Calculated properties

OH-terminated amorphous SiO₂ (4.1 OH nm⁻²), O atom (in H2HfO2; bonded to H and Hf; one of 2 alike) of the adsorbed product of the step O-H* + O-Hf(OH)3* → (O)2Hf(OH)2* + H2O (earlier: HfCl4 binds at O-H and loses Cl as HCl, then H2O replaces the grafted group's Cl with OH, releasing HCl (three times)), coverage 0.69 per nm² by r²SCAN on r²SCAN+rVV10 geometries (remark: one small patch, and a learned potential made the glass; the surface is metastable, as it has a lower form; the product may have lower forms) => ground-state Bader charge of O -1.29 e, Bader charge of O with the core hole (hole charge included) -0.88 e, Bader electrons gained by the adsorbate upon core-hole creation (overestimates the charge transfer) 0.21
zinc oxide, Cu replacing Zn paired with a missing Zn atom (Cu_Zn–v_Zn), charge +1, spin 2, about C1 symmetry, nucleus: O with 3 Zn at 1.90 to 1.91 Å, 3.77 Å from the atom with the most spin by DFT-HSE06 (remark: the ground state is unsure; sensitive to the k-mesh) => local p-channel spin population (PAW-sphere projection) 0.063 electrons
Pt (space group Fm-3m), intrinsic stacking fault on (111), under 3% compressive strain along the plane's normal, counting the work against that constant stress by RPBE on r²SCAN geometries (remark: not checked against measurements) => planar fault energy 371 mJ/m²
amorphous phase of In-Ga-Zn-O with 2:1:1 cation stoichiometry, O atom (bonded to 1 In and 3 Zn; 3.12 Å from the defect) (the higher in coupling of 2 such) at interstitial H (charge -1; as H on metal; nearest metals Zn at 1.6 Å, In at 2.1 Å, Ga at 2.7 Å, Zn at 2.8 Å and In at 3.2 Å) by DFT-r2SCAN (remark: such values missed their lab check; a learned potential made the glass; usually not the lowest form at this charge) => ¹⁷O quadrupole coupling constant (C_Q) 2.01 MHz, electric-field-gradient (EFG) asymmetry η 0.88
Ru(C6H6)(chd) adsorbed on Ru(10-11), chd: 1,3-cyclohexadiene by detailed balance with unit sticking on optB88-vdW//rev-vdW-DF2 (remark: the same calculation in rev-vdW-DF2 missed its lab check on binding energies) => log10(kd/s⁻¹) for desorption at 200 °C -1.7, log10(kd/s⁻¹) for desorption at 300 °C 1.7, log10(kd/s⁻¹) for desorption at 400 °C 4.1
Pd–H bond in gas-phase PdH by ωB97M-V//ωB97X-D3(BJ) (remark: not checked against measurements) => BDE at 0 K 2.14 eV
(774)[11̄0] symmetric tilt CSL boundary (Σ = 57) in BCC Ta by RPBE (remark: not checked against measurements) => work of separation of the interface 3.65 J/m2
amorphous phase of In-Ga-Zn-O with 3:1:2 cation stoichiometry, Zn atom (bonded to 4 O; 3.41 Å from the defect) at an O vacancy holding two H (charge +2; as one H on metal and a hydroxyl; the missing O was bonded to 2 In and 1 Ga; nearest metals In at 2.1 Å, In at 2.4 Å, Ga at 2.4 Å, Ga at 3.2 Å and Zn at 3.5 Å) by DFT-r2SCAN (remark: such values missed their lab check; a learned potential made the glass) => nuclear quadrupole coupling constant C_Q of ⁶⁷Zn 27.1 MHz, electric-field-gradient (EFG) asymmetry η 0.64
electron-impact dissociative attachment of SnCl(OH)₃ gas forming Sn(OH)₃ and Cl⁻ by ωB97M-V//ωB97X-D3(BJ) (remark: not checked against measurements) => thermodynamic threshold energy at 0 K 0.15 eV
entrance-channel complex for gas-phase formation of WO(SiCl₂F)F₃ from WOF₄ and SiCl₂ by insertion, singlet by ωB97X-D3(BJ) => length of the W–F bond that is cleaved in the reaction 2.00 Å, MBO(W–F) for the bond broken during the reaction 0.55, W–Si distance (bond formed in the reaction) 3.37 Å, Mayer bond order of the new W–Si bond made by the reaction 0.00, Si–F distance (bond formed in the reaction) 1.96 Å, Mayer bond order of the new Si–F bond made by the reaction 0.43
gaseous HCOCl, name: formyl chloride by B2GP-PLYP-D3(BJ)//ωB97X-D3(BJ) => ionization energy without geometry relaxation 11.70 eV, IE_ad 11.44 eV
N on O's site in amorphous In-Ga-Zn oxide (In:Ga:Zn = 1:1:4), charge +1, as N bonded to an O, with O bonded to Zn at 1.94 Å, Ga at 2.00 Å, and N bonded to Zn at 1.91 Å, Zn at 1.93 Å, Ga at 1.95 Å by DFT-r2SCAN (remark: a learned potential made the glass) => r(O–N) 1.495 Å, highest defect-mode frequency in the harmonic, fixed-host approximation 861 1/cm, Bader charge q_Bader of that O -0.90 e, Bader charge q_Bader of that N -0.90 e
the reaction CH3C* → CH3* + C* on Al/Ni-terminated NiAl(110) by harmonic transition-state theory on r²SCAN+rVV10//rev-vdW-DF2 (remark: the same calculation in rev-vdW-DF2 missed its lab check on barriers) => log10 of the forward rate constant in s⁻¹ at 200 °C -1.4, log10 of the forward rate constant in s⁻¹ at 300 °C 1.2, log10 of the forward rate constant in s⁻¹ at 400 °C 3.0, log10 of the reverse reaction rate per site in s⁻¹ at unit coverages and 300 °C 5.3
wurtzite AlN with B on 16.7% of the cation sites, with the dopants confined to every second basal plane, stress-free, Al40B8N48 cell by DFT (LDA) => static k value perpendicular to the c-axis at fixed strain 9.25, ε33^S (static) 9.91
B2 ScZn (space group Pm-3m), r2SCAN structure by PBEsol + Boltzmann transport with a constant mean free path (remark: not checked against measurements) => orbital contribution to the transverse MR ratio (3-axis avg., B·λ = 100 T·nm) 1.1 %, orbital contribution to the transverse MR ratio (3-axis avg., B·λ = 1000 T·nm) 21 %, three-axis-averaged longitudinal orbital magnetoresistance at Bλ = 100 T·nm 0.35 %, three-axis-averaged longitudinal orbital magnetoresistance at Bλ = 1000 T·nm 6.5 %
cubic ceria, C interstitial defect (Cᵢ) by DFT-r2SCAN (remark: this charge state isn't settled) => Bader charge of the C atom in charge state +4 2.26 e, Bader charge of the C atom in charge state +3 2.19 e, Bader charge of the C atom in charge state 0 0.67 e